Relaxed structures from a DFT study of these cases:
- an O vacancy with added N near the interface of amorphous La2O3 on amorphous SiO2
- an O vacancy near the interface of amorphous La2O3 on amorphous SiO2

They can include metastable forms and reference structures, such as a clean host or a free molecule. Learned potentials proposed many of the starting structures, and made any amorphous part.

A periodic cell (La36NO123Si35, charge +1), relaxed in r2SCAN:
195
Lattice="11 0 0 0 11 0 0 0 26.0342" pbc="T T T"
La 4.905 10.434 0.036
Si 1.357 3.891 0.052
O 4.604 5.748 0.063
O 5.735 8.085 0.293
La 1.317 0.86 0.431
O 0.926 8.192 0.352
O 7.406 10.807 0.589
La 8.718 2.971 0.738
O 9.966 0.427 0.803
O 2.728 3.347 0.808
O 0.116 3.299 0.91
La 10.316 6.432 0.883
O 3.011 10.459 1.057
La 2.796 7.015 1.369
O 6.076 3.236 1.508
O 8.747 4.979 2.163
O 5.37 10.547 2.429
La 7.221 8.964 2.479
O 0.882 6.091 2.583
O 9.515 8.343 2.598
La 6.41 5.295 2.712
O 8.574 2.016 2.813
O 1.25 0.902 2.912
O 4.067 5.707 2.929
La 2.659 3.801 3.28
La 10.024 10.996 3.257
La 6.324 1.54 3.366
O 2.697 8.285 3.386
La 3.107 10.61 3.418
O 6.365 7.452 4.034
O 4.046 2.214 4.055
La 9.568 3.89 4.183
La 0.172 7.568 4.212
O 7.883 10.241 4.402
O 6.923 3.985 4.489
O 0.933 3.621 4.841
La 3.992 7.116 4.934
O 10.033 1.619 5.011
O 0.309 9.829 4.961
O 3.527 4.899 5.579
O 9.968 5.778 5.624
O 6.196 1.315 5.772
La 1.144 1.476 5.763
O 2.97 10.735 5.899
La 5.285 3.482 6.117
O 1.79 7.344 6.113
La 7.375 8.474 6.091
La 8.411 0.942 6.432
La 1.387 5.066 6.72
O 5.243 8.102 6.891
La 1.379 9.409 7.06
La 4.86 10.782 7.319
O 8.692 3.042 7.535
O 10.605 0.151 7.749
O 1.424 2.729 7.722
O 7.267 10.29 7.677
La 8.788 5.578 7.763
O 8.806 7.898 7.838
O 6.204 4.913 8.005
O 4.946 2.028 8.217
O 10.9 5.215 8.585
O 3.103 9.862 8.591
O 2.906 5.247 8.752
La 4.771 6.627 8.93
La 10.486 2.75 9.215
La 6.969 2.923 9.217
La 9.268 9.832 9.167
La 3.102 2.884 9.364
O 8.724 1.306 10.051
O 8.608 4.45 10.057
La 1.181 5.988 10.385
O 0.152 8.828 10.428
O 1.111 3.654 10.715
La 2.335 9.855 10.743
N 3.11 7.312 10.824
O 2.559 1.211 10.948
O 6.242 6.54 10.968
O 4.144 8.277 11.198
O 8.47 9.746 11.424
O 4.059 3.89 11.521
O 6.546 2.767 11.557
La 6.408 8.73 11.801
La 7.989 5.25 12.055
La 8.286 1.073 12.254
Si 5.314 3.356 12.415
O 5.807 10.986 12.357
La 1.96 2.624 12.6
O 10.636 6.294 12.579
La 10.223 8.742 12.673
O 10.926 1.493 12.815
La 4.155 6.237 12.771
O 1.49 9.546 13.027
O 1.918 5.118 13.149
O 5.851 4.636 13.237
O 8.751 3.314 13.262
O 4.644 2.185 13.382
O 8.123 7.579 13.36
Si 5.03 0.605 13.614
Si 0.543 5.682 13.784
O 5.661 7.757 13.918
O 3.595 10.914 13.95
O 9.64 10.662 14.037
Si 10.691 0.847 14.293
Si 2.179 10.187 14.319
O 10.716 4.537 14.597
Si 7.114 7.758 14.635
Si 9.446 3.497 14.697
O 6.113 0.549 14.836
O 1.165 0.351 14.9
O 0.94 6.895 14.863
O 10.053 2.067 15.219
O 2.528 8.963 15.337
O 7.34 9.214 15.331
O 3.502 6.391 15.4
O 8.301 4.117 15.695
Si 2.216 7.424 15.718
O 7.42 6.625 15.75
Si 6.709 10.551 15.97
O 5.647 4.795 16.189
Si 7.249 5.148 16.382
Si 4.227 5.449 16.582
O 7.852 0.325 16.805
O 3.109 4.329 16.94
O 5.452 10.184 16.917
O 2.07 7.402 17.331
O 0.977 2.903 17.73
O 4.452 6.45 17.835
O 7.603 5.159 17.975
Si 8.314 1.142 18.11
O 9.921 1.338 18.149
O 7.585 2.585 18.196
Si 2.395 3.54 18.164
Si 3.305 7.461 18.403
Si 5.195 9.879 18.475
O 3.425 2.373 18.591
O 3.907 8.928 18.586
Si 10.774 2.568 18.771
O 9.771 3.841 18.929
Si 8.148 3.941 18.896
O 6.55 9.183 19.072
O 4.863 0.251 19.269
O 1.993 4.521 19.397
O 7.895 0.382 19.465
Si 3.776 1.325 19.77
O 2.81 6.949 19.826
Si 7.616 9.92 20.052
O 0.394 2.192 20.228
O 2.444 0.545 20.254
O 9.053 9.196 20.269
O 7.609 4.058 20.416
Si 2.512 5.538 20.538
O 4.391 2.205 20.989
Si 1.117 1.008 21.076
O 3.876 4.873 21.094
O 0.347 8.208 21.231
O 0.056 10.804 21.166
Si 10.273 9.41 21.341
O 6.812 10.093 21.436
O 1.487 5.914 21.747
Si 4.395 3.562 21.863
Si 7.449 3.802 21.995
Si 1.343 7.463 22.272
O 2.878 8.053 22.276
O 5.875 3.854 22.405
O 1.645 1.53 22.517
O 8.006 2.341 22.467
O 8.157 4.985 22.818
O 9.563 9.412 22.786
Si 6.303 10.059 22.93
O 3.477 3.359 23.187
O 4.755 9.653 23.165
Si 3.876 8.321 23.498
O 6.373 0.528 23.607
Si 2.452 2.193 23.755
O 0.826 7.741 23.777
O 7.182 9.004 23.782
Si 7.564 1.628 23.867
O 4.915 7.145 23.865
O 9.017 7.111 24.026
Si 8.77 8.687 23.963
Si 8.337 5.652 24.276
O 8.801 0.822 24.558
O 1.342 2.969 24.676
O 0.975 10.32 24.733
O 3.378 1.339 24.771
O 7.01 2.699 24.91
O 3.04 8.62 24.872
O 6.907 5.935 25.031
Si 1.333 8.803 24.961
O 9.258 4.864 25.294
Si 5.561 6.805 25.342
O 9.194 9.285 25.404
La 4.868 3.472 25.651
O 1.375 5.47 25.911
Si 8.835 10.814 25.88

A periodic cell (La36NO123Si35, charge +1), relaxed in r2SCAN:
195
Lattice="11 0 0 0 11 0 0 0 26.0342" pbc="T T T"
La 4.913 10.473 0.011
Si 1.345 3.893 0.051
O 4.56 5.799 0.07
O 5.749 8.117 0.273
O 0.926 8.198 0.319
La 1.338 0.85 0.436
O 7.414 10.844 0.55
O 9.969 0.458 0.805
La 8.704 2.983 0.758
O 2.733 3.352 0.787
O 0.116 3.311 0.936
La 10.316 6.448 0.858
O 3.022 10.418 1.051
La 2.785 7.073 1.374
O 6.041 3.287 1.551
O 8.755 5.012 2.153
La 7.259 9.032 2.433
O 5.393 10.627 2.41
O 0.875 6.134 2.559
O 9.532 8.401 2.607
La 6.441 5.345 2.781
O 1.318 0.944 2.918
O 8.585 2.061 2.863
O 4.081 5.763 2.992
La 2.73 3.861 3.204
La 10.058 0.085 3.281
La 6.334 1.582 3.447
O 2.649 8.317 3.385
La 3.171 10.612 3.417
O 6.395 7.53 4.005
La 9.679 3.959 4.143
O 3.971 2.266 4.165
La 0.224 7.648 4.196
O 7.906 10.357 4.339
O 6.955 4.034 4.54
O 1.055 3.764 4.793
O 10.193 1.741 5.036
La 4.004 7.223 4.989
O 0.292 9.915 4.983
La 1.378 1.599 5.626
O 10.066 5.806 5.611
O 6.217 1.361 5.821
O 3.638 5.082 5.838
O 3.075 10.668 5.875
La 7.429 8.565 6.028
O 1.79 7.447 6.141
La 5.34 3.532 6.219
La 8.471 1.009 6.401
La 1.39 5.179 6.707
O 5.28 8.291 6.814
La 1.359 9.57 7.068
La 4.909 10.741 7.515
O 1.617 2.814 7.623
O 8.697 3.042 7.599
O 7.404 10.342 7.622
La 8.784 5.555 7.746
O 10.553 0.216 7.829
O 8.711 7.865 7.838
O 6.331 4.963 8.015
O 5.029 2.111 8.337
O 10.9 5.078 8.526
O 2.814 10.444 8.63
La 5.04 6.879 8.947
La 10.601 2.592 9.036
O 2.912 5.639 9.172
La 9.237 9.773 9.178
La 7.045 2.984 9.337
La 3.14 2.882 9.434
O 5.062 9.12 9.886
O 8.841 1.383 10.074
O 8.548 4.646 10.161
La 0.787 5.955 10.501
N 3.144 6.441 10.455
O 10.939 8.402 10.51
O 1.053 3.53 10.713
La 2.959 10.008 10.806
O 2.682 1.255 11.021
O 6.142 6.625 11.108
O 8.49 9.846 11.436
O 4.141 3.755 11.539
O 6.531 2.446 11.652
La 6.39 8.889 11.754
La 8.004 5.365 12.191
La 8.516 1.157 12.275
O 4.867 10.616 12.4
Si 5.353 3.178 12.47
La 1.915 2.634 12.645
La 4.208 6.057 12.564
O 10.51 6.213 12.739
La 10.248 8.744 12.682
O 0.007 1.367 13.019
O 1.631 9.608 12.989
O 1.855 5.1 13.117
O 5.908 4.501 13.214
O 8.865 3.366 13.277
O 8.128 7.649 13.365
O 4.596 2.11 13.471
Si 4.74 0.496 13.727
O 5.621 7.713 13.846
Si 0.517 5.611 13.867
O 9.454 10.651 14.053
Si 2.082 10.12 14.447
O 3.331 0.172 14.462
Si 10.591 0.71 14.459
O 6.11 0.31 14.613
Si 7.053 7.728 14.597
O 10.807 4.418 14.724
Si 9.479 3.45 14.759
O 0.927 6.824 14.912
O 0.869 10.967 15.165
O 9.973 1.99 15.307
O 2.573 8.827 15.306
O 3.51 6.268 15.372
O 7.276 9.093 15.458
O 7.371 6.515 15.633
O 8.308 4.058 15.72
Si 2.25 7.309 15.715
Si 6.684 10.51 15.92
O 5.645 4.674 16.188
Si 7.231 5.089 16.362
Si 4.232 5.353 16.565
O 7.809 0.377 16.7
O 3.107 4.247 16.943
O 5.424 10.299 16.911
O 2.097 7.296 17.328
O 0.961 2.858 17.739
O 4.482 6.367 17.807
Si 8.272 1.139 18.046
O 7.594 5.157 17.954
O 9.88 1.32 18.134
O 7.553 2.584 18.185
Si 2.377 3.498 18.178
Si 3.347 7.393 18.374
Si 5.177 9.872 18.444
O 3.923 8.876 18.494
O 3.402 2.343 18.646
Si 10.742 2.538 18.766
O 9.75 3.82 18.918
Si 8.128 3.938 18.882
O 6.529 9.152 19.029
O 4.819 0.191 19.312
O 7.84 0.348 19.379
O 1.968 4.516 19.382
Si 3.749 1.279 19.81
O 2.88 6.918 19.821
Si 7.599 9.896 20.002
O 0.358 2.171 20.229
O 9.048 9.195 20.23
O 2.406 0.511 20.285
O 7.595 4.07 20.406
Si 2.518 5.517 20.522
O 4.378 2.144 21.037
Si 1.083 1 21.093
O 3.859 4.812 21.081
O 0.352 8.211 21.193
O 0.015 10.804 21.196
Si 10.255 9.393 21.318
O 6.82 10.072 21.403
O 1.497 5.923 21.726
Si 4.385 3.522 21.875
Si 7.438 3.823 21.986
Si 1.351 7.474 22.238
O 2.884 8.069 22.249
O 5.866 3.838 22.404
O 1.623 1.542 22.524
O 8.022 2.378 22.473
O 8.123 5.022 22.812
O 9.545 9.352 22.76
Si 6.313 10.066 22.899
O 4.761 9.672 23.139
O 3.473 3.35 23.211
Si 3.88 8.341 23.473
O 6.397 0.539 23.565
O 0.826 7.758 23.742
Si 2.439 2.187 23.767
O 7.175 9.016 23.776
Si 7.575 1.644 23.858
O 4.915 7.165 23.855
Si 8.757 8.686 23.971
O 8.986 7.11 24.106
Si 8.302 5.644 24.291
O 8.826 0.849 24.537
O 1.323 2.956 24.689
O 0.967 10.335 24.723
O 3.363 1.324 24.78
O 3.038 8.643 24.84
O 7 2.685 24.924
Si 1.333 8.817 24.929
O 6.859 5.9 25.04
O 9.227 4.84 25.293
Si 5.543 6.829 25.342
O 9.205 9.315 25.391
La 4.886 3.527 25.659
O 1.364 5.471 25.906
Si 8.853 10.846 25.86

A periodic cell (La36NO123Si35, charge +1), relaxed in r2SCAN:
195
Lattice="11 0 0 0 11 0 0 0 26.0342" pbc="T T T"
La 4.929 10.442 0.024
Si 1.355 3.894 0.065
O 4.574 5.775 0.056
O 5.739 8.1 0.281
O 0.933 8.199 0.332
La 1.335 0.853 0.422
O 7.417 10.815 0.587
O 9.979 0.424 0.804
La 8.717 2.987 0.75
O 2.733 3.351 0.814
O 0.117 3.293 0.922
La 10.316 6.461 0.905
O 3.029 10.437 1.044
La 2.789 7.047 1.383
O 6.069 3.273 1.535
O 8.754 5.006 2.174
O 5.391 10.584 2.432
La 7.249 9.001 2.507
O 0.87 6.12 2.608
O 9.546 8.387 2.632
O 8.589 2.03 2.83
La 6.43 5.326 2.758
O 1.287 0.922 2.911
O 4.08 5.753 2.969
La 10.058 0.033 3.263
La 2.703 3.849 3.264
La 6.347 1.564 3.402
O 2.649 8.305 3.399
La 3.138 10.613 3.407
O 4.05 2.277 4.123
O 6.378 7.501 4.071
La 9.636 3.935 4.178
La 0.221 7.624 4.259
O 7.904 10.299 4.396
O 6.973 3.999 4.503
O 1.022 3.681 4.851
O 10.12 1.688 5.003
La 3.994 7.205 4.988
O 0.324 9.901 5.016
La 1.236 1.537 5.719
O 3.608 5.021 5.711
O 10.038 5.777 5.658
O 6.211 1.327 5.811
O 3.074 10.647 5.842
La 5.333 3.512 6.141
La 7.358 8.524 6.142
O 1.801 7.424 6.198
La 8.479 0.949 6.412
La 1.447 5.117 6.774
O 5.237 8.149 6.939
La 1.395 9.553 7.118
La 4.861 10.846 7.363
O 8.762 3.023 7.551
O 10.549 0.174 7.748
O 1.452 2.769 7.697
O 7.31 10.35 7.716
La 8.833 5.573 7.777
O 8.758 7.891 7.866
O 6.38 4.896 7.964
O 4.983 2.128 8.235
O 2.88 10.625 8.63
O 10.957 5.257 8.657
O 2.916 5.283 8.92
La 4.915 6.501 8.934
La 10.519 2.723 9.191
La 7.038 2.881 9.237
La 9.266 9.832 9.198
La 3.072 2.704 9.415
O 8.831 1.288 10.075
O 8.638 4.399 10.089
O 4.428 8.549 10.117
La 1.213 5.925 10.427
O 0.249 8.826 10.473
O 1.097 3.64 10.767
La 2.551 9.953 10.861
O 6.361 6.495 10.971
O 2.541 1.254 11.145
N 3.78 7.663 11.132
O 8.389 9.76 11.43
O 6.487 2.43 11.537
O 4.123 3.818 11.492
La 6.244 8.71 11.73
La 8.081 5.306 12.077
La 8.406 1.081 12.277
O 4.936 10.63 12.293
Si 5.348 3.198 12.381
O 10.628 6.295 12.59
La 10.229 8.774 12.647
La 1.929 2.668 12.718
La 4.272 6.091 12.778
O 10.974 1.432 12.984
O 1.935 5.188 13.084
O 1.479 9.642 13.102
O 8.788 3.305 13.248
O 5.981 4.469 13.155
O 4.599 2.116 13.388
O 8.178 7.577 13.361
Si 4.761 0.493 13.623
Si 0.55 5.677 13.775
O 5.697 7.672 13.899
O 9.508 10.663 14.047
O 3.363 0.144 14.374
Si 10.604 0.777 14.433
O 10.793 4.448 14.543
Si 2.054 10.181 14.496
O 6.114 0.329 14.558
Si 7.152 7.734 14.613
Si 9.462 3.476 14.694
O 0.922 6.836 14.898
O 0.917 0.141 15.191
O 9.973 2.045 15.291
O 3.507 6.333 15.389
O 2.513 8.888 15.376
O 7.35 9.152 15.383
O 8.34 4.135 15.682
O 7.446 6.602 15.734
Si 2.216 7.35 15.733
Si 6.703 10.537 15.866
O 5.669 4.766 16.15
Si 7.267 5.14 16.371
Si 4.249 5.405 16.571
O 7.812 0.421 16.651
O 3.138 4.278 16.928
O 5.458 10.271 16.867
O 2.079 7.296 17.346
O 0.974 2.9 17.711
O 4.486 6.405 17.82
Si 8.29 1.151 18.009
O 7.601 5.155 17.968
O 9.899 1.334 18.098
O 7.569 2.592 18.166
Si 2.391 3.532 18.16
Si 3.34 7.424 18.381
Si 5.188 9.886 18.409
O 3.914 8.911 18.467
O 3.402 2.367 18.628
Si 10.761 2.55 18.738
O 9.764 3.825 18.91
Si 8.143 3.934 18.885
O 6.521 9.161 19.031
O 4.835 0.225 19.249
O 7.861 0.342 19.331
O 1.986 4.554 19.36
Si 3.767 1.3 19.783
O 2.892 6.951 19.832
Si 7.598 9.912 19.994
O 0.388 2.173 20.193
O 9.04 9.204 20.243
O 2.436 0.522 20.276
O 7.614 4.048 20.41
Si 2.53 5.539 20.518
O 4.405 2.162 21.005
Si 1.102 1.006 21.073
O 3.871 4.826 21.069
O 0.341 8.212 21.206
O 0.036 10.808 21.164
Si 10.258 9.409 21.32
O 6.817 10.131 21.39
O 1.501 5.928 21.72
Si 4.399 3.533 21.859
Si 7.452 3.803 21.991
Si 1.345 7.475 22.246
O 2.876 8.074 22.253
O 5.878 3.846 22.396
O 1.621 1.555 22.511
O 8.016 2.348 22.473
O 8.153 4.986 22.822
O 9.559 9.4 22.767
Si 6.308 10.074 22.887
O 4.759 9.668 23.121
O 3.482 3.353 23.187
Si 3.878 8.342 23.472
O 6.383 0.533 23.589
O 7.177 9.013 23.742
Si 2.444 2.2 23.753
O 0.829 7.748 23.754
Si 7.569 1.633 23.869
O 4.912 7.165 23.852
Si 8.76 8.691 23.95
O 8.997 7.114 24.031
Si 8.322 5.655 24.283
O 8.809 0.833 24.56
O 1.344 2.983 24.683
O 0.965 10.327 24.721
O 3.363 1.335 24.767
O 3.042 8.645 24.844
O 7.004 2.692 24.921
Si 1.336 8.811 24.938
O 6.88 5.924 25.023
O 9.242 4.879 25.312
Si 5.547 6.819 25.334
O 9.187 9.291 25.389
La 4.875 3.501 25.662
O 1.369 5.476 25.943
Si 8.845 10.82 25.877

A periodic cell (La36NO123Si35, charge +2, net moment 1 μB), relaxed in r2SCAN:
195
Lattice="11 0 0 0 11 0 0 0 26.0342" pbc="T T T"
Si 1.378 3.887 0.037
La 4.934 10.441 0.01
O 4.657 5.748 0.112
O 5.777 8.093 0.295
La 1.352 0.856 0.415
O 0.948 8.187 0.359
O 7.439 10.817 0.59
La 8.748 2.961 0.715
O 9.999 0.43 0.797
O 2.758 3.344 0.782
La 10.345 6.417 0.85
O 0.148 3.313 0.926
O 3.047 10.466 1.055
La 2.815 7.015 1.355
O 6.081 3.224 1.499
O 8.762 4.983 2.139
La 7.256 8.966 2.44
O 5.404 10.551 2.424
O 0.905 6.082 2.568
O 9.551 8.376 2.607
La 6.424 5.288 2.683
O 8.606 2.015 2.811
O 1.305 0.921 2.939
O 4.074 5.698 2.959
La 10.06 0.006 3.247
La 2.667 3.802 3.221
La 6.362 1.541 3.338
O 2.692 8.293 3.372
La 3.156 10.6 3.402
O 6.392 7.462 4.008
O 4.064 2.261 4.096
La 9.608 3.905 4.14
La 0.21 7.586 4.181
O 7.926 10.261 4.386
O 6.955 3.981 4.471
O 0.983 3.658 4.816
La 4.018 7.13 4.918
O 10.092 1.644 5.011
O 0.316 9.852 4.993
O 10.008 5.777 5.611
La 1.222 1.51 5.701
O 3.575 4.97 5.695
O 6.226 1.292 5.765
O 3.01 10.727 5.914
La 7.422 8.476 6.04
La 5.289 3.451 6.062
O 1.805 7.375 6.107
La 8.442 0.93 6.384
La 1.391 5.103 6.7
O 5.301 8.071 6.877
La 1.401 9.43 7.05
La 4.894 10.784 7.335
O 8.723 3.013 7.548
O 1.482 2.755 7.691
La 8.793 5.556 7.721
O 7.297 10.294 7.657
O 8.803 7.877 7.82
O 10.638 0.181 7.854
O 6.197 4.902 7.98
O 4.945 2.034 8.219
O 10.887 5.189 8.569
O 3.174 9.79 8.638
La 4.838 6.578 8.781
O 2.865 5.371 8.856
La 10.531 2.649 9.148
La 6.997 2.888 9.197
La 9.226 9.813 9.169
La 3.126 2.965 9.35
O 8.531 4.523 10.037
O 8.729 1.308 10.067
La 1.041 5.968 10.382
O 0.1 8.803 10.446
O 1.065 3.681 10.702
La 2.204 9.977 10.695
O 2.491 1.278 10.871
O 6.074 6.67 10.926
N 3.075 7.44 10.94
O 8.406 9.736 11.43
O 6.517 2.748 11.527
O 4.034 3.896 11.542
O 3.842 8.33 11.609
La 6.355 8.753 11.872
La 7.964 5.264 12.037
La 8.267 1.081 12.261
O 5.759 0.001 12.361
Si 5.302 3.339 12.402
La 1.918 2.655 12.587
O 10.588 6.29 12.589
La 10.169 8.747 12.694
O 10.918 1.489 12.81
La 4.143 6.173 12.852
O 1.426 9.581 12.996
O 1.876 5.136 13.141
O 8.742 3.35 13.234
O 5.867 4.625 13.206
O 4.625 2.198 13.389
O 8.079 7.57 13.358
Si 4.987 0.612 13.626
Si 0.503 5.69 13.798
O 3.533 10.944 13.92
O 5.636 7.708 13.962
O 9.595 10.679 14.015
Si 10.662 0.849 14.29
Si 2.132 10.191 14.297
O 10.694 4.536 14.609
Si 9.414 3.506 14.688
Si 7.097 7.742 14.661
O 1.115 0.334 14.913
O 6.058 0.534 14.851
O 0.904 6.905 14.866
O 10.008 2.069 15.197
O 2.51 8.955 15.287
O 7.317 9.218 15.308
O 3.461 6.38 15.405
O 8.261 4.11 15.68
Si 2.188 7.432 15.718
O 7.437 6.627 15.777
Si 6.68 10.541 15.978
O 5.625 4.821 16.175
Si 7.232 5.146 16.393
Si 4.204 5.455 16.598
O 7.828 0.319 16.797
O 5.437 10.148 16.93
O 3.098 4.33 16.958
O 2.054 7.439 17.329
O 0.968 2.901 17.729
O 4.43 6.469 17.836
O 7.583 5.137 17.981
Si 8.306 1.127 18.105
O 9.912 1.332 18.122
O 7.569 2.565 18.203
Si 2.388 3.525 18.176
Si 3.281 7.474 18.414
Si 5.192 9.866 18.497
O 3.422 2.356 18.583
O 3.894 8.932 18.626
Si 10.762 2.554 18.765
O 9.755 3.822 18.935
Si 8.132 3.921 18.904
O 6.548 9.165 19.084
O 4.88 0.251 19.276
O 1.993 4.49 19.423
O 7.911 0.355 19.459
Si 3.784 1.321 19.77
O 2.771 6.936 19.821
Si 7.628 9.898 20.054
O 0.386 2.167 20.217
O 2.455 0.537 20.258
O 9.062 9.169 20.276
O 7.587 4.046 20.42
Si 2.512 5.524 20.547
O 4.397 2.213 20.983
Si 1.12 0.993 21.068
O 3.895 4.884 21.091
O 0.362 8.188 21.24
O 0.068 10.782 21.162
Si 10.286 9.389 21.341
O 6.829 10.083 21.442
O 1.499 5.894 21.768
Si 4.399 3.567 21.859
Si 7.445 3.794 21.999
Si 1.359 7.445 22.28
O 2.899 8.028 22.288
O 5.875 3.845 22.431
O 1.642 1.524 22.511
O 8.007 2.331 22.464
O 8.162 4.978 22.816
O 9.583 9.397 22.791
Si 6.326 10.035 22.935
O 3.469 3.365 23.179
O 4.779 9.629 23.185
Si 3.896 8.297 23.509
O 6.397 0.502 23.624
Si 2.455 2.188 23.741
O 0.843 7.734 23.787
O 7.204 8.977 23.785
Si 7.584 1.612 23.863
O 4.929 7.119 23.889
O 9.048 7.097 24.049
Si 8.793 8.673 23.968
Si 8.36 5.637 24.272
O 8.832 0.82 24.553
O 1.343 2.952 24.675
O 1 10.314 24.742
O 3.39 1.337 24.755
O 7.032 2.68 24.913
O 3.06 8.607 24.884
O 6.937 5.919 25.044
Si 1.354 8.796 24.963
O 9.287 4.838 25.278
Si 5.598 6.801 25.359
O 9.214 9.279 25.409
La 4.897 3.48 25.609
O 1.406 5.466 25.894
Si 8.867 10.813 25.874

A periodic cell (La36NO123Si35, charge +2, net moment 1 μB), relaxed in r2SCAN:
195
Lattice="11 0 0 0 11 0 0 0 26.0342" pbc="T T T"
La 4.871 10.513 0.06
O 4.71 5.843 0.335
O 5.804 8.193 0.296
La 1.334 0.847 0.42
O 0.887 8.12 0.354
O 7.394 10.937 0.59
O 2.749 3.308 0.728
O 9.948 0.533 0.818
La 8.655 3.005 0.768
La 10.406 6.239 0.75
O 0.127 3.502 0.899
O 2.962 10.382 1.12
La 2.803 7.131 1.424
O 6 3.276 1.525
O 8.699 5.046 2.141
O 0.911 6.101 2.534
La 7.274 9.125 2.452
O 5.338 10.683 2.451
La 6.258 5.384 2.739
O 9.578 8.715 2.848
O 1.359 1.177 2.877
O 8.543 2.135 2.882
La 2.382 3.897 3.105
La 10.092 0.188 3.292
O 3.94 5.664 3.27
La 6.365 1.613 3.425
O 2.642 8.336 3.358
La 3.063 10.605 3.48
O 6.357 7.584 3.914
La 0.255 7.693 4.138
La 9.411 4.136 4.26
O 7.947 10.486 4.36
O 6.794 4.024 4.492
O 3.518 2.546 4.627
O 0.888 4.07 4.927
O 0.682 10.149 4.893
O 10.158 1.879 5.016
La 4.105 7.452 5.112
O 9.443 6.23 5.455
La 1.325 1.79 5.604
O 6.188 1.423 5.746
La 7.788 8.425 5.92
O 3.544 9.921 5.852
O 1.686 7.488 6.083
La 5.207 3.533 6.22
La 8.417 1.085 6.348
O 3.949 5.587 6.702
La 1.637 5.272 6.846
O 5.703 8.12 6.85
La 1.518 9.633 7
O 7.595 10.317 7.533
O 1.825 2.897 7.592
O 8.785 3.143 7.552
La 5.152 10.501 7.556
O 10.744 0.379 7.707
La 8.856 5.665 7.813
O 9.019 7.962 7.909
O 6.507 4.973 8.097
O 5.23 2.071 8.325
O 0.01 5.067 8.472
O 2.923 10.832 8.598
La 5.063 6.739 8.75
La 10.68 2.589 8.905
La 9.429 9.903 9.137
La 7.13 3.056 9.311
O 2.564 6.683 9.261
La 3.179 2.16 9.37
O 5.014 9.022 9.669
O 8.948 1.407 10.004
O 8.801 4.771 10.254
N 2.996 6.688 10.543
O 0.282 8.857 10.516
O 1.175 3.445 10.628
La 0.673 5.695 10.602
La 2.683 9.757 10.759
O 6.089 6.522 11.095
O 2.525 0.942 11.194
O 8.486 9.822 11.334
O 4.122 3.618 11.37
O 6.556 2.373 11.569
La 6.359 8.83 11.577
La 8.56 1.143 12.21
La 7.985 5.359 12.236
Si 5.322 3.072 12.335
O 4.794 10.416 12.368
La 1.958 2.555 12.649
La 4.253 6.002 12.611
La 10.265 8.789 12.643
O 10.501 6.234 12.755
O 0.011 1.369 13.029
O 1.615 9.505 13.047
O 5.837 4.383 13.139
O 1.809 5.051 13.074
O 4.569 1.978 13.31
O 8.856 3.333 13.255
O 8.109 7.665 13.281
Si 4.705 0.371 13.649
O 5.614 7.621 13.774
Si 0.505 5.594 13.879
O 9.46 10.63 14.007
O 3.308 0.132 14.44
Si 10.585 0.694 14.456
Si 7.049 7.707 14.528
Si 2.068 10.076 14.481
O 6.067 0.245 14.56
Si 9.46 3.416 14.745
O 10.774 4.403 14.715
O 0.941 6.784 14.924
O 0.851 10.941 15.169
O 9.95 1.96 15.302
O 3.514 6.25 15.371
O 2.562 8.809 15.373
O 7.244 9.056 15.409
O 7.389 6.467 15.534
O 8.278 4.013 15.691
Si 2.248 7.279 15.743
Si 6.646 10.472 15.883
O 5.635 4.669 16.157
Si 7.224 5.07 16.326
Si 4.224 5.327 16.572
O 7.76 0.349 16.675
O 3.095 4.222 16.933
O 5.398 10.231 16.882
O 2.091 7.23 17.352
O 0.944 2.829 17.72
O 4.477 6.328 17.824
O 7.59 5.136 17.917
Si 8.239 1.105 18.026
O 9.85 1.29 18.101
O 7.526 2.555 18.177
Si 2.351 3.482 18.171
Si 3.341 7.351 18.397
Si 5.161 9.834 18.425
O 3.906 8.839 18.499
O 3.381 2.341 18.657
Si 10.719 2.502 18.739
O 9.73 3.787 18.896
Si 8.11 3.915 18.856
O 6.509 9.123 19.027
O 4.804 0.172 19.267
O 7.83 0.307 19.364
O 1.927 4.513 19.36
Si 3.736 1.248 19.791
O 2.881 6.89 19.851
Si 7.569 9.868 20.013
O 0.34 2.131 20.201
O 2.394 0.473 20.257
O 9.008 9.16 20.287
O 7.579 4.069 20.382
Si 2.482 5.483 20.525
O 4.374 2.087 21.034
Si 1.068 0.96 21.061
O 3.805 4.746 21.082
O 0.339 8.186 21.234
O 10.997 10.772 21.186
Si 10.236 9.366 21.349
O 6.763 10.055 21.402
O 1.471 5.891 21.738
Si 4.371 3.47 21.862
Si 7.417 3.839 21.963
Si 1.336 7.436 22.27
O 2.877 8.014 22.315
O 5.845 3.831 22.384
O 1.618 1.493 22.497
O 8.007 2.405 22.479
O 8.07 5.072 22.779
O 9.562 9.347 22.813
Si 6.296 10.036 22.913
O 3.489 3.278 23.222
O 4.757 9.616 23.21
Si 3.855 8.3 23.549
O 6.396 0.516 23.568
Si 2.436 2.118 23.741
Si 7.552 1.65 23.85
O 0.806 7.711 23.779
O 7.172 8.976 23.766
O 4.846 7.101 23.992
Si 8.752 8.692 24.015
O 8.996 7.113 24.187
Si 8.282 5.648 24.27
O 8.81 0.88 24.546
O 1.312 2.904 24.653
O 3.324 1.239 24.774
O 0.904 10.283 24.787
O 6.958 2.683 24.919
O 2.999 8.633 24.904
Si 1.294 8.768 24.97
O 6.86 5.899 25.062
O 9.21 4.776 25.216
Si 5.585 6.858 25.442
O 9.144 9.353 25.441
La 4.896 3.582 25.62
O 1.509 5.464 25.8
Si 8.827 10.9 25.881
Si 1.399 3.89 25.997
